Simulation summary

| Crystal | Space group | Method | Remark | Effective mass of electrons [m0] |
|---|---|---|---|---|
| MgHfIrTl | F-43m | DFT (PBEsol) | - | 1.04 |
| KCdTlCl6 | P312 | r2SCAN+SOC | - | 0.92 |
| BaCaBiF | P4/nmm | r2SCAN+SOC | - | 0.69 |
| PoGa2S4 | I4/m | optB88-vdW | - | 0.33 |
| NaCdTeI | R3m | DFT (PBEsol) | - | 0.34 |
| NaSnP | R3m | DFT-LDA | - | 0.25 |
| CuIn4AlTe8 | P-42m | DFT (PBEsol) | - | 0.28 |
| RaAuSF | P4/nmm | HISS | - | 0.31 |
| Cu2CdZrS2Se2 | Fmm2 | r2SCAN meta-GGA | - | 0.76 |
| MgSnZn2Te4 | I-4 | r2SCAN+rVV10+SOC | doubtful | 0.54 |
| Li2TlGaTe4 | I-4 | DFT (PBEsol) | doubtful | 0.44 |
| Ga5AlSb6 | C222 | r2SCAN meta-GGA | - | 0.04 |